Calculated properties

Q: What does r²SCAN give for the (100) surface of CaCrO4 (space group I41/amd) (ending in O over CaCrO2, from the bulk band edges)?
A: The conduction band minimum below the vacuum level is 5.3 eV.

Q: What does r²SCAN give for the (100) surface of La2Au4GeSi3 (space group P-4m2) (ending in LaAu2Si2 over LaAu2GeSi and, on the other side, ending in LaAu2GeSi over LaAu2Si2)?
A: The mean specific surface energy is 1.05 J/m² and the mean tensile surface stress τ (in-plane average) is 2.5 N/m.

Task: estimate the r2SCAN with HSE06 band edges result for V_{As} in AsLaO4 (space group I41/a) (in the growth that favours it most) (remark: further charges may be stable).
Answer: defect formation energy with EF halfway between the VBM and CBM 5.67 eV

Task: estimate the r²SCAN result for the (101) surface of ErFe2Si2 (space group I4/mmm) (ending in half a plane of Er over Fe).
Answer: surface energy per unit area 2.0 J/m²